Computed values

- HfAuB4 (P6/mmm): hybrid DFT (HSE06) DOS within ~0.2 eV of E_F 0.271 states/eV per atom
- ZrIr8 intermetallic (I4/mmm, No. 139): MS-PBEl DOS within ~0.2 eV of E_F 1.070 states/eV per atom
- zirconium tantalum titanium silicide ZrTaTi2Si4 (Pmmm, No. 47): r2SCAN+rVV10 DOS within ~0.2 eV of E_F 0.508 states/eV per atom
- PtNi2In4 intermetallic (R-3m, No. 166), uniaxial strain ∥ [0001]: -1.5%: mBEEF DOS within ~0.2 eV of E_F 0.562 states/eV per atom
- Nb2CoAl3 intermetallic (Cmmm, No. 65): PBEsol+SOC DOS within ~0.2 eV of E_F 0.666 states/eV per atom, maximum local spin moment 0.556 μB, magnitude of the largest atomic orbital magnetic moment 0.041 μB
- InGaBi2 (P-4m2): DFT (r2SCAN) DOS within ~0.2 eV of E_F 0.071 states/eV per atom, arithmetic mean of the Voigt and Reuss shear moduli 18.83 GPa, Hill-averaged Young's modulus 48.68 GPa, elastic constant C11 67.07 GPa, elastic constant C12 19.60 GPa, elastic constant C13 30.41 GPa
- hafnium telluride HfTe2 (P6_3mc, No. 186), under biaxial strain of -0.8% in the (0001) plane: r2SCAN+D3(BJ) DOS within ~0.2 eV of E_F 0.213 states/eV per atom, energy relative to the unstrained structure 1.254 meV atom⁻¹, average in-plane stress (σ_xx + σ_yy)/2 (tensile > 0) -0.759 GPa
- hexagonal Sb2Te (P-3m1): DFT (r2SCAN) DOS within ~0.2 eV of E_F 0.072 states/eV per atom
- Ta3Ni intermetallic (Pm-3n, No. 223): hybrid DFT (HSE06) DOS within ~0.2 eV of E_F 0.665 states/eV per atom
- CoPdNi intermetallic (Imm2, No. 44): DFT (r2SCAN) DOS within ~0.2 eV of E_F 0.717 states/eV per atom, Fermi-surface average of v_F 3.890 10⁵ m/s, spin polarisation near the Fermi level -64.69 %, maximum local spin moment 2.106 μB
- BaCa2Ag2Ga2 intermetallic (R-3m, No. 166): SCAN+rVV10 DOS within ~0.2 eV of E_F 0.795 states/eV per atom
- Nb4V2Mo3 intermetallic (P-3m1, No. 164), +2% equibiaxial strain in (0001), other strain components zero: OFR2 DOS within ~0.2 eV of E_F 1.115 states/eV per atom